GaIn3Pd3Rh (P4/nmm, no. 129), (114) slab; DFT (r2SCAN); surface energy: 0.88 J/m2
Mg5Bi2Se2 (I-42d); r²SCAN+rVV10; energy of formation: -0.79 eV/atom
Be2Y2CaSi2O10 (P21/c, no. 14); DFT (r2SCAN); energy of formation: -3.37 eV/atom
Pd2Ca3C12 (P6/mmm, no. 191); DFT (r2SCAN); density: 3.77 g/cm³; energy above competing phases: 31 meV/atom; cohesive energy: 6.40 eV/atom; states at Fermi level: 0.30 per eV per atom
Li3RbCs3Te3 (P4/nmm, no. 129); r²SCAN+rVV10; density: 3.72 g/cm³; energy above competing phases: 38 meV/atom; cohesive energy: 2.66 eV/atom; states at Fermi level: 0.12 per eV per atom
ordered Ta0.5Nb0.5C (P63/mmc, no. 194); DFT (r2SCAN); bulk modulus: 324 GPa
Hf3Na2N4 (R-3m, no. 166); DFT-PBEsol; volume: 14.0 Å³/atom
Sc3Te3Se (I4132, no. 214); r²SCAN+rVV10; net moment: 0.00 μB/atom
Co3As (Fm-3m, no. 225); DFT (r2SCAN); largest atomic moment: 1.77 μB; magnetisation: 1.16 T; size of the spin polarisation at Fermi level: 36 %; lead of parallel spins over the best other order: 172 meV per magnetic atom
Ga3RuDy3 (C2/m, no. 12); DFT (r2SCAN) (remark: 4f levels left out); computed band gap: 0.00 eV
Al2CaP2 (P63/mmc, no. 194); r²SCAN+rVV10; net moment: 0.00 μB/atom
PaInRa2O6 (Fm-3m, no. 225); DFT (r2SCAN); bulk modulus: 133 GPa
MoO2 (Pbcn), (110) surface; r²SCAN+U; ionization energy: 4.81 eV
ordered Sr0.4Ca0.6F2 (R-3m, no. 166); DFT (r2SCAN); energy of formation: -4.24 eV/atom
Au7Cu (I4/mmm, no. 139), (114) slab; DFT (r2SCAN); surface energy: 0.93 J/m2
Pt8Na2P (Amm2, no. 38); DFT (r2SCAN); volume: 17.7 Å³/atom
SnMg22Te24 (Pmm2, no. 25); DFT (r2SCAN); volume: 34.2 Å³/atom
PbO (R-3, no. 148), (0001) slab; DFT (r2SCAN); surface energy: 0.16 J/m2
Bi8Ni6Sc6Y3CaK3Se3 (P3m1, no. 156); r²SCAN+rVV10 (remark: the magnetic order is undecided); largest atomic moment: 0.06 μB; magnetisation: 0.01 T; size of the spin polarisation at Fermi level: 0.00 %; lead of parallel spins over the best other order: 1 meV per magnetic atom
LaNiGe (I41md); DFT (r2SCAN); computed band gap: 0.00 eV
Be8Ag4Si3O16 (P-3m1, no. 164); hybrid DFT (HSE06); net moment: 0.00 μB/atom
W8SnSr15O40 (P1, no. 1); r²SCANh; computed band gap: 3.26 eV
Al2LaCaSi2 (P-6m2, no. 187); DFT (r2SCAN); net moment: 0.00 μB/atom
MnNb17O18 (Pmmm); DFT (r2SCAN); volume: 12.4 Å³/atom
YNdBI8 (C2, no. 5); hybrid DFT (HSE06) (remark: 4f levels left out); computed band gap: 3.42 eV
RbBa2Hf2TaO9 (Cmcm); DFT (r2SCAN); net moment: 0.00 μB/atom
hexagonal GaYO3 (P63cm, no. 185), (11-20) slab; DFT (r2SCAN); ionization energy: 6.09 eV
FeAl2Si (P63/mmc), (21-30) surface, no spin; DFT (r2SCAN); surface energy: 1.50 J/m2
WAlO4F (C2/c, no. 15); hybrid DFT (HSE06); computed band gap: 5.93 eV
Nb5Sn3O15 (Cm, no. 8); DFT (r2SCAN); density: 5.42 g/cm³; energy above competing phases: 78 meV/atom; cohesive energy: 6.13 eV/atom; states at Fermi level: 0.15 per eV per atom
FeSiP6 (C2/m, no. 12), (001) slab, spin-unpolarized; DFT (r2SCAN); surface energy: 1.08 J/m2
Fe2RuAl2Si3 (P-1); DFT (r2SCAN); net moment: 0.00 μB/atom